Calculated properties

According to ωB97M-V//ωB97X-D3(BJ), gaseous InH2(tBu) (name: (tert-butyl)dihydridoindium) has a carbon 2p content of the orbital vacated by vertical electron removal of 50 %, a hydrogen 1s content of the orbital vacated by vertical electron removal of 27 %, an indium 5p content of the orbital vacated by vertical electron removal of 16 % and an RMS radius of the orbital vacated by vertical ionization of 2.0 Å.
According to ωB97M-V//ωB97X-D3(BJ), gaseous Pt(MeCp)Me3 (name: trimethyl(methylcyclopentadienyl)platinum) has a carbon 2p content of the orbital vacated by vertical electron removal of 70 %, a platinum 5d content of the orbital vacated by vertical electron removal of 22 %, a hydrogen 1s content of the orbital vacated by vertical electron removal of 5 % and an RMS radius of the orbital vacated by vertical ionization of 2.1 Å.
At the ωB97M-V//ωB97X-D3(BJ) level, gaseous In(vinyl) (name: vinylindium) shows a carbon 2p content of the orbital vacated by vertical electron removal of 31 %, an indium 5s content of the orbital vacated by vertical electron removal of 27 %, an indium 5p content of the orbital vacated by vertical electron removal of 25 %, a hydrogen 1s content of the orbital vacated by vertical electron removal of 7 %, a carbon 2s content of the orbital vacated by vertical electron removal of 6 % and a fraction of the vertically ionized orbital outside the occupied free-atom shells of 4 %.
At the ωB97M-V//ωB97X-D3(BJ) level, gaseous SiMe3Et (name: ethyltrimethylsilane) shows a carbon 2p content of the orbital vacated by vertical electron removal of 64 %, a hydrogen 1s content of the orbital vacated by vertical electron removal of 16 %, a silicon 3p content of the orbital vacated by vertical electron removal of 15 % and an RMS radius of the orbital vacated by vertical ionization of 1.9 Å.
At the ωB97M-V//ωB97X-D3(BJ) level, gaseous CClBrI (name: bromochloroiodomethyl radical) shows a carbon 2p content of the orbital vacated by vertical electron removal of 47 %, an iodine 5p content of the orbital vacated by vertical electron removal of 17 %, a bromine 4p content of the orbital vacated by vertical electron removal of 15 %, a chlorine 3p content of the orbital vacated by vertical electron removal of 14 %, a fraction of the vertically ionized orbital outside the occupied free-atom shells of 4 % and an RMS radius of the orbital vacated by vertical ionization of 1.9 Å.
According to ωB97M-V//ωB97X-D3(BJ), gaseous Al(tBu)3 (name: tris(tert-butyl)aluminium) has a carbon 2p content of the orbital vacated by vertical electron removal of 64 %, a hydrogen 1s content of the orbital vacated by vertical electron removal of 17 %, an aluminum 3p content of the orbital vacated by vertical electron removal of 13 %, a carbon 2s content of the orbital vacated by vertical electron removal of 4 % and an RMS radius of the orbital vacated by vertical ionization of 2.4 Å.
According to ωB97M-V//ωB97X-D3(BJ), gaseous ScMe2(OH) (name: hydroxodimethylscandium) has a carbon 2p content of the orbital vacated by vertical electron removal of 76 %, a scandium 3d content of the orbital vacated by vertical electron removal of 7 %, a carbon 2s content of the orbital vacated by vertical electron removal of 5 %, a fraction of the vertically ionized orbital outside the occupied free-atom shells of 4 % and an RMS radius of the orbital vacated by vertical ionization of 2.0 Å.
According to ωB97M-V//ωB97X-D3(BJ), gaseous MnCp(OH) (name: (cyclopentadienyl)(hydroxo)manganese) (remark: spin-contaminated) has a carbon 2p content of the orbital vacated by vertical electron removal of 71 %, a manganese 3d content of the orbital vacated by vertical electron removal of 18 %, an oxygen 2p content of the orbital vacated by vertical electron removal of 9 % and an RMS radius of the orbital vacated by vertical ionization of 2.0 Å.
According to ωB97M-V//ωB97X-D3(BJ), gaseous CF2I (name: difluoroiodomethyl radical) has a carbon 2p content of the orbital vacated by vertical electron removal of 39 %, an iodine 5p content of the orbital vacated by vertical electron removal of 27 %, a fluorine 2p content of the orbital vacated by vertical electron removal of 18 %, a carbon 2s content of the orbital vacated by vertical electron removal of 11 %, a fraction of the vertically ionized orbital outside the occupied free-atom shells of 4 % and an RMS radius of the orbital vacated by vertical ionization of 1.7 Å.
At the ωB97M-V//ωB97X-D3(BJ) level, gaseous CuCp(py) (name: (cyclopentadienyl)(pyridine)copper) shows a carbon 2p content of the orbital vacated by vertical electron removal of 70 %, a copper 3d content of the orbital vacated by vertical electron removal of 28 % and an RMS radius of the orbital vacated by vertical ionization of 1.9 Å.
According to ωB97M-V//ωB97X-D3(BJ), gaseous GaHEt2 (name: diethylhydridogallium) has a carbon 2p content of the orbital vacated by vertical electron removal of 70 %, a hydrogen 1s content of the orbital vacated by vertical electron removal of 13 %, a gallium 4p content of the orbital vacated by vertical electron removal of 11 % and an RMS radius of the orbital vacated by vertical ionization of 2.1 Å.